Simulation summary

- Co3Pd2 (space group C2/m, #12): RPBE net spin moment 1.19 μB per atom
- BFeNi (space group Ima2, #46): GGA-PBEsol net spin moment 0.73 μB per atom
- Mn2Fe3, (001) film, about 13 Å thick ({310} on the underlying cubic axes): GGA-PBEsol net spin moment 1.88 μB per atom
- Heusler Co2MnSi, (110) surface, t_film = 7.9 Å: GGA-PBEsol net spin moment 1.11 μB per atom
- BrCl5Co2Ni (space group Cm, #8): rev-vdW-DF2 net spin moment 0.89 μB per atom
- 1T-vanadium(IV) telluride (space group P-3m1, #164), 2D slab, 2 layers thick: vdW-DF-C09 net spin moment 0.34 μB per atom
- ordered VTa0.5Nb0.5O4 (space group Pmm2, #25): r²SCAN net spin moment 0.33 μB per atom
- tetrataenite (FeNi): GGA-PBEsol net spin moment 1.62 μB per atom [experiment: Fe0.5Ni0.5 (alloy, Fm-3m): saturation moment per atom = 1.56 μB (single crystal, 300 K, disordered, volume magnetization)]
- AgCo (space group P-6m2, #187), (11-20) surface, t_film = 5.4 Å: RPBE net spin moment 0.88 μB per atom
- Co6Pd (space group C2/m, #12), (100) surface, t_film = 4.2 Å: vdW-DF-C09 net spin moment 1.59 μB per atom
- Ni (nickel) (space group Fm-3m, #225), (001) surface, t_film = 5.2 Å: GGA-PBEsol net spin moment 0.71 μB per atom
- FeMn (space group Pm-3m, #221): GGA-PBEsol net spin moment 1.47 μB per atom
- CoAl (cobalt monoaluminide), (110)-oriented film, ~10 Å thick, outermost Al replaced by Ga: GGA-PBEsol net spin moment 0.00 μB per atom
- CoPd (space group C2/m), (001) surface, 4.4 Å film: BLYP net spin moment 1.16 μB per atom
- Co2Cu (space group P2/m, #10), (001) surface, t_film = 18.2 Å: GGA-PBEsol net spin moment 1.10 μB per atom
- ordered CrI2.5Br0.5, 2D slab: GGA-PBEsol net spin moment 0.75 μB per atom